Computed values

formula; space group; method; result
ordered Sn0.5Ge0.5Te; R-3m, #166; DFT-r2SCAN; E_form -0.12 eV per atom
Zr4As3O; Cmmm, #65; DFT-r2SCAN; electronic DOS in a window of about ±0.2 eV centered on the Fermi energy 0.468 states/eV per atom